Within DD-PBE0 on HSE06 geometries, an O_N-C_N pair in aluminum nitride (charge -1, spin 1/2, about Cs symmetry, nucleus: C with 4 Al at 1.89 to 1.90 Å, part of the defect, 3.57 Å from the atom with the most spin) (remark: this charge is never the stable one; rough, as it's sensitive to the k-mesh) is found to have an isotropic HFCC for ¹³C of 5.70 MHz and an axial component b of the carbon-13 hyperfine tensor (A∥ = a + 2b) of 0.55 MHz.

Within DD-PBE0 on HSE06 geometries, Al on Si's site next to Ge on Si's site in 4H-SiC (P63mc) (4H polytype, charge 0, spin 1/2, on the hexagonal site of Si and the hexagonal site of Si, about C1 symmetry, nucleus: C with 2 Si at 1.84 to 1.85 Å, 1 Ge at 1.95 Å and 1 Al at 1.99 Å, 3.17 Å from the atom with the most spin) (remark: probably depends on the cell's size) is found to have an isotropic HFCC for ¹³C of 11.5 MHz, an axial component b of the carbon-13 hyperfine tensor (A∥ = a + 2b) of 14.1 MHz and a Voronoi spin population of the atom of 0.136 electrons.

Within r2SCAN on HSE06 geometries, a Fe_C center in cubic diamond (carbon) (charge -1, spin 1/2, about C3v symmetry, nucleus: C with 4 C at 1.52 to 1.55 Å, 3.97 Å from the atom with the most spin, mean of 3 alike) (remark: in a test radical the isotropic part was over 25% off the all-electron value) is found to have an isotropic HFCC for ¹³C of 14.4 MHz and an axial component b of the carbon-13 hyperfine tensor (A∥ = a + 2b) of 1.17 MHz.

Within r2SCAN on HSE06 geometries, a Mg_B-C_N pair in cubic boron nitride (charge -1, spin 1/2, about C3v symmetry, nucleus: C with 3 B at 1.54 Å and 1 Mg at 1.88 Å, part of the defect and with the most spin) (remark: in a test radical the isotropic part was over 25% off the all-electron value) is found to have an isotropic HFCC for ¹³C of 121 MHz and an axial component b of the carbon-13 hyperfine tensor (A∥ = a + 2b) of 72.6 MHz.

Within HSE06 hybrid DFT, a Si_Al-C_Al pair in α-aluminum oxide (R-3c, no. 167) (charge -1, spin 1/2, about C1 symmetry, nucleus: C with 2 O at 1.41 to 1.43 Å and 1 Si at 1.79 Å, part of the defect and with the most spin) is found to have an isotropic HFCC for ¹³C of 449 MHz, an axial component b of the carbon-13 hyperfine tensor (A∥ = a + 2b) of 77.1 MHz, a Voronoi spin population of the atom of 0.708 electrons, a s contribution to the site's PAW-sphere spin magnetisation of 0.072 electrons and a p-orbital spin population in the atom's PAW sphere of 0.404 electrons.